First-principles data

formula, system, method, remark, "vacuum level shift relative to the unmodified surface, referenced to the electrostatic potential deep in the slab [eV]"
"initially clean, siloxane-terminated α-quartz SiO2(0001) surface after adsorption of 1.4 HF molecules per nm²", 1.44 nm² cell, RPBE//r²SCAN+rVV10, "a rebuilt layer, which a real surface needn't reach", -0.03
"(0001) surface of GaN, three quarters of its topmost gallium atoms capped by OH and the remainder by H2O, after exchanging 2.9 OH per square nanometer for chlorine", 1.05 nm² cell, r²SCAN+rVV10, the polar slab has an unscreened field; the starting surface has a lower form, 0.42
"surface-hydroxylated hexagonal La2O3(0001) with a rearranged, OH-bearing structure, after replacement of 7.5 × 10¹⁴ OH/cm² with F", 1.20 nm² cell, r²SCAN+rVV10, -, 1.07
hydroxylated wurtzite ZnO(0001) (5.6 bridging OH/nm²) following adsorption of 1.8 HCl/nm², 1.08 nm² cell, HSE06//r²SCAN+rVV10, "a rebuilt layer, which a real surface needn't reach; the polar slab has an unscreened field", 1.56
"Si(111) slab with H surface coverage of 1.3 atoms per square nanometre, built from the bare (2×2) surface with adatoms and rest atoms", 1.53 nm² cell, HSE06//r²SCAN+rVV10, r2SCAN+rVV10 missed its lab check on level shifts, -0.05
rearranged configuration of the OH-covered amorphous InGaZnO4 surface after exchange of 5.2 OH groups per nm² for F, 1.16 nm² cell, r²SCAN+rVV10, one patch of a glass that a learned potential made, 1.41
"restructured, fluorinated β-Ga2O3(010) surface bearing terminal and bridging fluorine, after uptake of 1.5 HF molecules per nm²", 1.37 nm² cell, RPBE//r²SCAN+rVV10, "a rebuilt layer, which a real surface needn't reach", -0.23
"diamond(100)(2×1) + 4.0 H/nm², adsorbed on the bare symmetric-dimer surface", 1.01 nm² cell, r²SCAN+rVV10, r2SCAN+rVV10's magnetism here may be an artefact; this method missed its lab check on level shifts, -0.74
"initially bare α-Al2O3(0001), after adsorbing 0.7 HBr per nm²", 1.37 nm² cell, r²SCAN+rVV10, -, 0.69
"initially bare monoclinic ZrO2(-111), after adsorbing 5.3 HBr per nm²", 1.33 nm² cell, RPBE//r²SCAN+rVV10, "a rebuilt layer, which a real surface needn't reach", 1.22
"fluorinated cubic bixbyite In2O3(111), with 3.4 bridging F per nm², after replacing 1.1 O per nm² by 2 F each", 1.78 nm² cell, r²SCAN+rVV10, -, 0.02
"HCl-adsorbed rutile TiO2(110) (surface density 5.2 HCl nm⁻², no preadsorbed species)", 1.15 nm² cell, RPBE//r²SCAN+rVV10, "a rebuilt layer, which a real surface needn't reach; sensitive to the slab's thickness", 0.53